Calculated properties

[DFT-HSE06] MnWO4 in P-1, Cr substituting for Mn, 1 in 6: DOS within ~0.4 eV of E_F = 0.043 states/eV per atom, spin polarization near the Fermi level = 4.43 %, total magnetic moment per cell = 1.5 μB, maximum spin magnetic moment on a single atom = 4.380 μB
[DFT-r2SCAN] Ni2Pt4GeSi2 in Pm, As replacing Si (AsSi) (site 2 of 2), 1-in-8 replacement: DOS within ~0.4 eV of E_F = 0.224 states/eV per atom
[r2SCAN+SOC] NbNi9Si2 in P4/mmm: DOS within ~0.4 eV of E_F = 0.503 states/eV per atom
[DFT-HSE06] ScZnSn in Pnma, neutral Sn vacancy, 24-atom cell: DOS within ~0.4 eV of E_F = 0.413 states/eV per atom
[rVV10] Mo3TaS7Te in P3m1: DOS within ~0.4 eV of E_F = 0.252 states/eV per atom
[DFT-r2SCAN] Mo3Ag in Cmmm: DOS within ~0.4 eV of E_F = 0.636 states/eV per atom
[DFT-HSE06] InPd2SrSi in P4/nmm: DOS within ~0.4 eV of E_F = 0.440 states/eV per atom
[r2SCAN+SOC] CaAu2Ge2 in I4/mmm, neutral H interstitial, 25-atom cell: DOS within ~0.4 eV of E_F = 0.298 states/eV per atom
[DFT-HSE06] BaPtN in P42/mmc, neutral N vacancy, 24-atom cell: DOS within ~0.4 eV of E_F = 0.269 states/eV per atom
[TM] Ta2NbMoSe8 in Imm2: DOS within ~0.4 eV of E_F = 0.598 states/eV per atom
[DFT-HSE06] Ag8As in I4/mmm, Au replacing Ag (AuAg) (next to 10 Ag and 2 As), 1-in-24 replacement: DOS within ~0.4 eV of E_F = 0.256 states/eV per atom
[DFT-r2SCAN] Sn6MgCa in P4/mmm, Hf replacing Ca (HfCa), 1-in-4 replacement: DOS within ~0.4 eV of E_F = 0.426 states/eV per atom